{"compound": "W3Mo2Si10", "space_group": "#139", "method": "DFT (PBEsol)", "D(E) averaged from about 0.4 eV below to about 0.4 eV above E_F [states/eV per atom]": 0.127, "Hill shear modulus [GPa]": 196.6, "Young's modulus (Voigt–Reuss–Hill average) [GPa]": 457.9, "elastic constant C11 [GPa]": 432.9, "elastic constant C12 [GPa]": 123.0, "elastic constant C13 [GPa]": 98.53}